Computed values

At the transition-state theory on optB88-vdW//r²SCAN+rVV10 level, hexafluoroacetylacetone (enol) adsorbed on non-crystalline Si₃N₄ with 4.3 surface NH₂ and 4.3 surface NH per square nanometer (1.16 nm² cell) (remark: not checked against measurements; one patch of a glass that a learned potential made; the slab has a lower form) shows an activation energy for molecular desorption from the Arrhenius equation at 250 °C of 0.86 eV, a log10(k_des/s⁻¹) for molecular desorption at 150 °C of 7.9, a log10(k_des/s⁻¹) for molecular desorption at 250 °C of 9.8, a log10(k_des/s⁻¹) for molecular desorption at 350 °C of 11.2 and a log10(k_des/s⁻¹) for molecular desorption at 450 °C of 12.1. According to transition-state theory on ωB97M-V//r²SCAN+rVV10, (cyclopentadienyl)tris(dimethylamido)zirconium adsorbed on amorphous SiO2 with 4.1 OH per nm² (1.45 nm² cell) (remark: not checked against measurements; one patch of a glass that a learned potential made; the slab has a lower form) has an activation energy for molecular desorption from the Arrhenius equation at 250 °C of 1.23 eV, a log10(k_des/s⁻¹) for molecular desorption at 150 °C of 6.8, a log10(k_des/s⁻¹) for molecular desorption at 250 °C of 9.6, a log10(k_des/s⁻¹) for molecular desorption at 350 °C of 11.5 and a log10(k_des/s⁻¹) for molecular desorption at 450 °C of 12.8. According to transition-state theory on optB88-vdW//r²SCAN+rVV10, bis(ethylcyclopentadienyl)ruthenium adsorbed on a full inhibitor layer of benzenethiol (bound by PhSH → C6H5* + S* + ½ H2; 1.9 per nm²), less one molecule per cell, on bare Ru(0001) (1.57 nm² cell) (remark: not checked against measurements; the inhibitors move aside, over an unknown barrier; with estimated vibrations) has an activation energy for molecular desorption from the Arrhenius equation at 250 °C of 1.77 eV, a log10(k_des/s⁻¹) for molecular desorption at 150 °C of -2.6, a log10(k_des/s⁻¹) for molecular desorption at 250 °C of 1.4 and a log10(k_des/s⁻¹) for molecular desorption at 350 °C of 4.1. At the transition-state theory on r²SCAN+rVV10 level, MoCl5 adsorbed on a full inhibitor layer of diethyl disulfide (bound by Et2S2 → 2 C2H5S*; 2.7 per nm²), less one molecule per cell, on pristine W(110) (1.48 nm² cell) (remark: not checked against measurements; the inhibitors move aside, over an unknown barrier; with estimated vibrations) shows an activation energy for molecular desorption from the Arrhenius equation at 400 °C of 6.74 eV, a log10 of the prefactor of molecular desorption in s⁻¹ at 400 °C of 18.7, a log10(k_des/s⁻¹) for molecular desorption at 250 °C of -46.2, a log10(k_des/s⁻¹) for molecular desorption at 400 °C of -31.8 and a log10(k_des/s⁻¹) for molecular desorption at 550 °C of -22.6. At the transition-state theory on HSE06-D3(BJ)//r²SCAN+rVV10 level, HfCl4 adsorbed on a full inhibitor layer of aniline (bound by aniline + OH* → C6H6N* + H2O; 4.5 per nm²), less one molecule per cell, on amorphous Al₂O₃ surface with an OH density of 7.2 nm⁻² (1.11 nm² cell) (remark: not checked against measurements; one patch of a glass that a learned potential made; the slab has a lower form; with estimated vibrations) shows an activation energy for molecular desorption from the Arrhenius equation at 250 °C of 1.64 eV, a log10(k_des/s⁻¹) for molecular desorption at 150 °C of -2.5, a log10(k_des/s⁻¹) for molecular desorption at 250 °C of 1.3 and a log10(k_des/s⁻¹) for molecular desorption at 350 °C of 3.8. At the transition-state theory on optB88-vdW//r²SCAN+rVV10 level, tetrakis(dimethylamido)hafnium adsorbed on a full inhibitor layer of iodoethane (bound by EtI → C2H5* + I*; 1.7 per nm²), less one molecule per cell, on amorphous HfO₂ surface with an OH density of 6.7 nm⁻² (1.19 nm² cell) (remark: not checked against measurements; one patch of a glass that a learned potential made; with estimated vibrations) shows an activation energy for molecular desorption from the Arrhenius equation at 250 °C of 1.55 eV, a log10(k_des/s⁻¹) for molecular desorption at 150 °C of 4.4, a log10(k_des/s⁻¹) for molecular desorption at 250 °C of 7.9 and a log10(k_des/s⁻¹) for molecular desorption at 350 °C of 10.3. According to transition-state theory on r²SCAN+rVV10, tricarbonyl(cycloheptatriene)molybdenum adsorbed on H/O/TiN(111) with a full O layer on the next-layer N sites and an H:O ratio of 1:3, H sitting on O (0.93 nm² cell) (remark: not checked against measurements) has an activation energy for molecular desorption from the Arrhenius equation at 250 °C of 0.88 eV, a log10 of the prefactor of molecular desorption in s⁻¹ at 250 °C of 18.3, a log10(k_des/s⁻¹) for molecular desorption at 150 °C of 7.8, a log10(k_des/s⁻¹) for molecular desorption at 250 °C of 9.8, a log10(k_des/s⁻¹) for molecular desorption at 350 °C of 11.1 and a log10(k_des/s⁻¹) for molecular desorption at 450 °C of 12.1. At the transition-state theory on rev-vdW-DF2//r²SCAN+rVV10 level, Mo(C6H6)2 adsorbed on a full inhibitor layer of bis(dimethylamino)dimethylsilane (bound by SiMe2(NMe2)2 → SiC6H17N2* + ½ H2; 2.0 per nm²), less one molecule per cell, on pristine Mo(110) (1.54 nm² cell) (remark: not checked against measurements; a structure isn't fully relaxed; its electronic state is in doubt; the inhibitors move aside, over an unknown barrier; with estimated vibrations) shows an activation energy for molecular desorption from the Arrhenius equation at 250 °C of 2.60 eV, a log10(k_des/s⁻¹) for molecular desorption at 150 °C of -13.2, a log10(k_des/s⁻¹) for molecular desorption at 250 °C of -7.3 and a log10(k_des/s⁻¹) for molecular desorption at 350 °C of -3.3.